First-principles data

polycrystalline θ-CuAl2 interconnect line with a 1 nm nonconducting liner, trench twice as deep as wide, 295 K, diffuse walls, grain length three times the conductor's width | LAK + a Boltzmann-Landauer line model (remark: not checked against measurements; some of the line model's inputs missed their lab checks; the grain boundaries' resistance may not be converged) | resistance per unit length for a 12 nm wide trench 633 Ω/μm
clean Si(001)-2×1, with one Sb atom just under the site, reaction SiH3CH3(g) → SiH2CH3* + H* (dissociative adsorption) at the two atoms of one dimer (bare Si and bare Si), 2.36 nm² cell | transition-state theory on RPBE//r2SCAN+rVV10 (remark: r2SCAN+rVV10 missed its lab check on barriers) | log10 of the number of barrier crossings per second per free site from the gas at 1 Torr, 400 °C -1.6 | log10 of the number of barrier crossings per second per free site from the gas at 1 Torr, 600 °C -0.8 | log10 of the number of barrier crossings per second per free site from the gas at 1 Torr, 800 °C -0.3 | log10 of the number of barrier crossings per second per free site from the gas at 1 Torr, 1000 °C 0.1
antipolar orthorhombic (Pbca) ZrO2 with Sr on 6.25% of the cation sites and compensating vacancies on 3.12% of the O sites, stress-free, one quasi-random Zr30Sr2O62 cell | PBEsol (remark: not checked against measurements) | smallest of the three pseudocubic lattice parameters 5.058 Å | intermediate pseudocubic lattice constant 5.148 Å | max(a_pc, b_pc, c_pc) 5.228 Å
pristine Ru(0001), reaction Hf(MeCp)2Me(OMe) → Hf(MeCp)2(OMe)* + Me* (Hf(MeCp)2Me(OMe) = methoxo(methyl)bis(methylcyclopentadienyl)hafnium) at a full inhibitor layer of acetylacetone (enol) (bound by Hacac → C5H7O2* + ½ H2; 2.5 per nm²), cell footprint 1.57 nm², gas pressure set to 10 Pa | transition-state theory on r2SCAN+rVV10 (remark: not checked against measurements; from a constrained structure, not a true saddle; with estimated vibrations) | lg(A/s⁻¹) for the forward reaction of the adsorbed reactant, T = 250 °C 10.4 | log10[k(250 °C)/s⁻¹] for the adsorbed precursor state reacting 2.1
Rh(CH2CHCH2)2(CH2CHCH) on Al/Rh-terminated RhAl(110) | RPBE//rev-vdW-DF2 (remark: the same calculation in rev-vdW-DF2 missed its lab check) | formation energy w.r.t. Rh(s) + CH4(g) + H2(g) 11.80 eV
amorphous 2:1:1 indium-gallium-zinc oxide, In atom (bonded to 5 O; 3.29 Å from the defect) at an O vacancy holding two H (charge +2; as one H on metal and a hydroxyl; the missing O was bonded to 3 In and 1 Zn; nearest metals Zn at 1.8 Å, In at 2.1 Å, In at 2.4 Å, In at 2.4 Å and Ga at 3.8 Å) | HSE06 on r2SCAN geometries (remark: such values missed their lab check, which had only other elements; a learned potential made the glass) | C_Q(¹¹⁵In) 130 MHz
the product complex of the gas-phase silylation MoO2I2 + Si2H6 → MoO2(SiH3)I + SiH3I, singlet | ωB97X-D3(BJ) | S − S(separated reactants) at 298 K and 1 bar -142.2 J/(mol K) | Hirshfeld fragment charge (first reactant) -0.11 e
amorphous Al2O3, one Kr atom, at one cell's bottleneck, in a ring of 5 Al and 5 O atoms, centred 1.22 Å from the nearest atom of the undisturbed glass, closest contact Kr to O 2.44 Å, at the transition state | r2SCAN+rVV10 (remark: a learned potential made the glass; bonds of the glass change) | QTAIM charge of Kr -0.05 e | maximum atomic displacement of the glass 1.54 Å | glass strain energy 2.69 eV | residual E_strain (gas removed) 0.27 eV
RhSi (rhodium silicide) in #62, H trapped at a vacancy of Rh, H coordinated by 1 Rh and 1 Si | PBEsol on rescaled r2SCAN geometries (remark: not checked against measurements) | E_b of interstitial H to the vacancy (no ZPE, E_b > 0 for attraction) 0.38 eV | vacancy trap binding energy for the hydrogen interstitial (attraction positive, r2SCAN ZPVE included) 0.34 eV
amorphous In-Ga-Zn oxide (In:Ga:Zn = 4:1:1), O atom (bonded to 3 In and 1 Zn; 3.73 Å from the defect) at interstitial H (charge +1; as a hydroxyl; nearest metals Ga at 2.5 Å, In at 2.5 Å, In at 2.5 Å, Zn at 2.7 Å and In at 3.3 Å) | HSE06 on r2SCAN geometries (remark: such values missed their lab check; a learned potential made the glass) | ¹⁷O NMR quadrupolar coupling parameter C_Q 3.16 MHz
La6Pd13Zn4 in #229, at the r2SCAN equilibrium geometry | HSE06 + Boltzmann transport with a constant relaxation time (remark: the same calculation in r2SCAN missed its lab check on Hall coefficients for a constant mean free path) | normal Hall coefficient at 295 K (low field, negative for n-type conduction) 4.02 ×10⁻¹⁰ m³/C
dissociation of an isolated FeOBr2 molecule into FeBr2 and O⁻ upon capture of a free electron | B2GP-PLYP-D3(BJ)//ωB97X-D3(BJ) (remark: not checked against measurements; spin-contaminated) | thermodynamic energy threshold E_thr at 0 K 0.03 eV